Simulation summary

PBEsol gives MnFe3Al8 (space group P42/mnm) a volume per atom of 12.6 Å^3/atom.
r²SCAN gives CaCo3B2 (space group P6/mmm) a volume per atom of 10.6 Å^3/atom.
r²SCAN gives ZnMo2O7 (space group C2) a volume per atom of 12.7 Å^3/atom.
r²SCAN gives Cd2Sb2O7 (space group P3121) a volume per atom of 12.4 Å^3/atom.